DFT results

the reaction CF3C(O)2CHC(CF3)O* → hfac* + O* on Ru(0001), hfac: hexafluoroacetylacetonate by harmonic transition-state theory on optB88-vdW//rev-vdW-DF2 (remark: the same calculation in rev-vdW-DF2 missed its lab check on barriers) => log10 of the forward rate constant in s⁻¹ (200 °C) 10.5, log10 of the forward rate constant in s⁻¹ (300 °C) 11.0, log10 of the forward rate constant in s⁻¹ (400 °C) 11.3, log10 of the backward rate constant in s⁻¹ (300 °C, per site at unit coverages) 0.4
clean (0001) surface of cobalt, O atom (in C8H10O2Ru; bonded to C, and to Co of the surface; one of 2 alike) of the adsorbed product of the step Ru(dmbd)(CO)3 → Ru(dmbd)(CO)2* + CO* (dmbd = 2,3-dimethylbutadiene), adsorbed at an areal density of 1.19/nm² by PBEsol ΔSCF on r2SCAN+rVV10 geometries (remark: not checked against measurements; the product may have lower forms) => core-level O 1s binding-energy shift (relative to O bonded to C in gaseous Ru(dmbd)(CO)3, after adding the adsorbate-free surface's work function) -3.11 eV
Wulff-shaped particle of cubic (Fm-3m) HfO2, bare, from bulk and surface energies alone by r2SCAN on r2SCAN+rVV10 geometries (remark: the same calculation in r2SCAN+rVV10 missed its lab check; rests on films that keep their phase only while their symmetry is held; rough under about 2 nm) => equivalent sphere diameter below which it is more stable than the monoclinic (P21/c) phase (at that phase's density) 1.9 nm
wurtzite zinc oxide (P6_3mc), carbon interstitial (C_{i}), ground-state configuration along the migration path by PBEsol (remark: a rival form or path lies close; not checked against measurements) => lowest principal value of the elastic dipole (positive if it expands the crystal) (charge +4, Fermi level at the valence band top) 33.6 eV, middle principal value of the elastic dipole (positive if it expands the crystal) (charge +4, Fermi level at the valence band top) 36.6 eV, highest principal value of the elastic dipole (positive if it expands the crystal) (charge +4, Fermi level at the valence band top) 36.6 eV
polar o-Hf0.5Zr0.5O2 with 6.25% of the cations replaced by Y and 1.56% of the O sites left vacant as compensation, (001) film, εxx = εyy = +1%, single SQS cell (Hf15Zr15Y2O63) by r2SCAN+rVV10 => density 7.908 g/cm³, effective polar phonon frequency 293 cm-1
polar o-HfO2 with 6.25% of the cations replaced by Ca and 3.12% of the O sites left vacant as compensation, (111) film, εxx = εyy = 0%, single SQS cell (Hf30Ca2O62) by HSE06 on r2SCAN+rVV10 geometries (remark: not checked against measurements) => theoretical band gap (counting any defect levels) 5.16 eV
Cl-covered Si(001)-2×1, reaction Ge (second layer) + Si (top layer) → Ge (top layer) + Si (second layer) (direct exchange between the top two layers; the two bonded atoms swap places directly, with no adatom or vacancy to help), 2.36 nm² cell by r2SCAN+rVV10 => zero-point correction to the activation barrier -0.05 eV, zero-point correction to the reaction energy 0.00 eV
adsorbed SiHCl3 on an isolated S-deficient MoS2 monolayer, one out of every 16 upper-face S atoms being absent, not dissociated, surface concentration 0.72E14 cm-2 by r2SCAN+rVV10 => net Bader charge on the adsorbate -0.01 e, vacuum level shift on adsorption -0.23 eV
HfF4(100) + 1 HfF4 unit, reaction Hf* + F* + HI(g) → HfI* + HF(g) at the added Hf atom (originally bonded to 6 F), surface area of 1.52 nm² per cell by ωB97M-V//r2SCAN+rVV10 (remark: not checked against measurements) => reaction energy of the ligand's uptake 0.38 eV
clean Ge(100)-p(2×2) with buckled dimers, SiH2Cl2 adsorbed, A = 1.28 nm² per cell by r2SCAN+rVV10 => change in the cell's dipole moment on adsorption (positive if its positive end points outward) 0.04 e Å, zero-point correction to the adsorption energy 0.01 eV, harmonic entropy of adsorption (250 °C, 1 bar) -150 J/(mol K)
amorphous indium gallium zinc oxide with an atomic ratio of In:Ga:Zn = 2:1:2, In atom (bonded to 5 O; 3.91 Å from the defect) at an O vacancy (charge 0; the missing O was bonded to 1 In, 1 Ga and 2 Zn; nearest metals Zn at 1.5 Å, Ga at 1.7 Å, In at 1.9 Å, Zn at 2.6 Å and Zn at 3.6 Å) by LAK on r2SCAN geometries (remark: such values missed their lab check, which had only other elements; a learned potential made the glass) => quadrupole coupling C_Q of ¹¹⁵In -236 MHz
gas-phase reaction CH2I2 → CHI2 + H by PBE0-D3(BJ) => C-H distance to the leaving ligand in the reactant 1.083 Å, total Wiberg-Mayer bond order to the leaving ligand 0.93, relaxed force constant of the bond that breaks 557 N/m, Bader charge on the leaving ligand in the reactant 0.09 e, electronic dissociation energy to unrelaxed fragments 438 kJ/mol
ZrSiO4 (I41/amd), vacancy of O, charge -1, spin 1/2, about Cs symmetry, nucleus: O with 1 Si at 1.61 Å and 2 Zr at 2.20 to 2.21 Å, 2.21 Å from the atom with the most spin, mean of 2 alike by HSE06 => isotropic ¹⁷O hyperfine coupling a 4.91 MHz, axial ¹⁷O hyperfine coupling b (A∥ = a + 2b) -2.11 MHz, net spin on the atom (in its Voronoi cell) 0.043 electrons, net s spin on the atom (in its PAW sphere) -0.001 electrons, net p spin on the atom (in its PAW sphere) 0.004 electrons
pre-reaction complex of the gas-phase ligand exchange InCl3 + SiH3N(CH3)2 → In(N(CH3)2)Cl2 + SiH3Cl, total electron spin 0 by ωB97M-V//ωB97X-D3(BJ) (remark: not checked against measurements) => enthalpy at 298 K relative to the separated reactants -124.8 kJ/mol
monoclinic gallium oxide, phosphorus interstitial (P_{i}), ground-state configuration along the migration path by PBEsol (remark: not checked against measurements) => relaxation volume (charge +3, Fermi level at the valence band top) 21.5 Å³, relaxation volume (charge +3, Fermi level at the conduction band bottom) 43.4 Å³
wurtzite GaN (P63mc), P on N's site, charge +1, spin 1/2, about C1 symmetry, nucleus: N with 4 Ga at 1.92 to 1.97 Å, 3.22 Å from the atom with the most spin by HSE06 => principal ¹⁴N hyperfine value (smallest in size) 0.86 MHz, principal ¹⁴N hyperfine value (middle in size) 0.91 MHz, principal ¹⁴N hyperfine value (largest in size) 17.2 MHz, core-polarization part of the isotropic ¹⁴N hyperfine coupling -5.55 MHz
amorphous phase of InGaZnO4 (270 K/ps quench), 10 O atoms (those within 4 Å of the defect) at an O vacancy (charge 0; the missing O was bonded to 1 In, 2 Ga and 1 Zn; nearest metals Ga at 1.5 Å, Zn at 1.7 Å, Ga at 2.4 Å, In at 2.5 Å and In at 3.5 Å) by r2SCAN (remark: not checked against measurements; a learned potential made the glass) => mean initial-state O 1s binding-energy shift (relative to the same atoms without the defect) -0.02 eV
monoclinic (P21/c) ZrO2 with Y on 12.5% of the cation sites and compensating vacancies on 3.12% of the O sites, with the dopants clustered on neighbouring sites, stress-free, Zr28Y4O62 cell by r2SCAN+rVV10 => density 5.651 g/cm³, effective polar phonon frequency 342 cm-1
Si3N4 (amorphous, surface NH2: 4.3 nm⁻², surface NH: 4.3 nm⁻²), etch step (*N)2(*NH)Si(NH2) + H2O(g) → (*N)(*NH)Si(NH2)(OH) + *NH (H2O breaking the Si-N back bond (to *N)), Si center with Si-N distances of 1.71, 1.71, 1.81 and 1.85 Å before reaction, 1.85 Å bond cleaved, 1.16 nm² simulation cell by r2SCAN+rVV10 (remark: one patch of a glass that a learned potential made; one site of one small amorphous model; the surface is metastable, as it has a lower form) => Hirshfeld charge of the reacting Si atom (at the transition state) 0.52 e, Hirshfeld charge of the reacting O atom (at the transition state) -0.18 e, Hirshfeld charge of the reacting H atom (at the transition state) 0.14 e
an isolated pair of neutral Co and Bi atoms, lowest electronic state found, head-on collision, by centre-of-mass energy by scalar-relativistic LDA (remark: not checked against measurements) => distance of closest approach (at 1000 eV) 0.666 Å, distance of closest approach (at 3000 eV) 0.4881 Å
gaseous ZnH(NMe2)⁻, doublet, anion of: (dimethylamido)hydridozinc by ωB97X-D3(BJ) (remark: the ion is at best metastable) => Hirshfeld charge on the Zn atom -0.15 e, Hirshfeld charge on the lone H on the central Zn -0.26 e, Hirshfeld charge on the dimethylamido ligand -0.59 e, Hirshfeld spin population on the Zn atom 0.77, Hirshfeld spin population on the lone H on the central Zn 0.08, Hirshfeld spin population on the dimethylamido ligand 0.15
Si(110) covered by a monolayer of hydrogen (one atom bound to each uppermost Si), reaction Si-H* + MoO2Cl2 → Si-(MoO2Cl2·H)*, in-plane cell area 1.25 nm², pressure of the gas 10 Pa by transition-state theory on optB88-vdW//r2SCAN+rVV10 (remark: r2SCAN+rVV10 missed its lab check on sticking probabilities; the product can fall back, so it assumes a further step that takes 1 s; with estimated vibrations) => log10 of the net rate per site in s⁻¹, ignoring competing reactions (150 °C) -7.0, log10 of the net rate per site in s⁻¹, ignoring competing reactions (250 °C) -8.2, log10 of the net rate per site in s⁻¹, ignoring competing reactions (350 °C) -9.1, log10 of the net rate per site in s⁻¹, ignoring competing reactions (450 °C) -9.7
aqueous conversion of [Fe(CH3S)(H2O)5]²⁺ (octahedral, sextet, ligand bound by 1 thiol S) to [Fe(CH3S)(H2O)6]²⁺ (pentagonal bipyramidal, sextet, ligand bound by 1 thiol S), balanced by liquid water; ligand, in any protonation state: methanethiolate by ωB97M-V/SMD//B3LYP-D4 with no outer waters (remark: not checked against measurements; a ligand is largely a radical, so the oxidation state is only formal) => standard Gibbs energy change at 25 °C 38.7 kJ/mol
methylated amorphous SiO2 with 2.8 × 10¹⁴ Si-CH3/cm² and 1.4 × 10¹⁴ OH/cm² (SiOCH model), reaction [C4H7O2]* + Ru(tmm)(CO)3 → [C4H7O2]Ru(tmm)(CO)2* + CO (Ru(tmm)(CO)3 = tricarbonyl(trimethylenemethane)ruthenium) at a full inhibitor layer of butanoic acid (bound by nPrCOOH + OH* → C4H7O2* + H2O; 0.7 per nm²), A = 1.45 nm² per cell by rev-vdW-DF2//r2SCAN+rVV10 (remark: not checked against measurements; an unconfirmed saddle; one patch of a glass that a learned potential made; the slab may have a lower form) => transition-state energy (relative to the separated reactants) 1.40 eV, activation barrier (from the adsorbed state) 1.88 eV
anatase TiO2 (I41/amd), vacancy of Ti, charge 0, spin 1, about C1 symmetry, nucleus: O with 1 O at 1.21 Å and 2 Ti at 2.47 to 2.69 Å, 1.21 Å from the atom with the most spin by PBEsol on HSE06 geometries (remark: the state is in doubt) => isotropic ¹⁷O hyperfine coupling a -15.7 MHz, axial ¹⁷O hyperfine coupling b (A∥ = a + 2b) 38.9 MHz, quadrupole coupling eQVzz/h of ¹⁷O -8.92 MHz, net spin on the atom (in its Voronoi cell) 0.864 electrons
aqueous conversion of [Ti(C3H3O4)2(OH)2(H2O)] (distorted octahedral, singlet, ligand bound by 3 carboxyl O, protonated at carboxyl O ×2) to [Ti(C3H2O4)(C3H3O4)(OH)(H2O)] (octahedral, singlet, ligand bound by 4 carboxyl O, protonated at carboxyl O), balanced by liquid water; ligand, in any protonation state: malonate by PBE0-D3(BJ)/SMD//B3LYP-D4 with no outer waters (remark: not checked against measurements) => standard Gibbs energy change at 25 °C -1.0 kJ/mol
gaseous BEtCl, name: chloro(ethyl)boron by r2SCAN-D4//ωB97X-D3(BJ) => adiabatic ionization energy 6.69 eV
tetragonal diplatinum silicide (I4/mmm), Pt on Si's site paired with one Si vacancy by RPBE + transition-state theory with r2SCAN vibrations (remark: the same calculation in r2SCAN missed its lab check on diffusion in compounds; a lower path may exist) => log10 of the defect's own diffusion coefficient in cm²/s at 300 °C (in the basal plane) -19.8
aqueous-phase water attack that breaks the Si-O bond of the Si oxynitride model cluster Si(NH2)3-OSiH3, 3 further explicit waters, in pure water, a second alternative to the lowest path found, associative path by LC-ωPBE-D3(BJ)/SMD//B3LYP-D4 (remark: this method missed its lab check) => Gibbs energy barrier at 25 °C (largest rise from the reactants or any minimum reached first) 88.5 kJ/mol
1L-SnSe in the SnS-type phase, ε_biaxial = +1%, optimised from a polar initial guess by HSE06 on r2SCAN+rVV10 geometries (remark: not checked against measurements) => in-plane 2D polarization 313 pC/m, effective charge of a metal atom over its polar displacement 4.7 e
[MoO3(C6H4NO2)(H2O)]⁻ in aqueous solution, octahedral, singlet, ligand bound by 1 carboxyl O and 1 ring N; ligand, in any protonation state: picolinate by ωB97M-V/SMD//B3LYP-D4 with 12 explicit outer waters => total intrinsic atomic orbital charge on the outer waters -0.24 e
4-layer stack of InSe in AbbA BccB CaaC AbbA stacking, sites labeled bottom to top, uppercase for anions and lowercase for cations by r2SCAN+rVV10 (remark: not checked against measurements) => valence band maximum relative to the vacuum above (at 0.11 of the way from Γ to K) -5.720 eV, share of the valence band maximum on layer 1 from the bottom 15 %, share of the valence band maximum on layer 2 from the bottom 35 %, share of the valence band maximum on layer 3 from the bottom 35 %, share of the valence band maximum on layer 4 from the bottom 15 %, conduction band minimum relative to the vacuum above (at Γ) -4.548 eV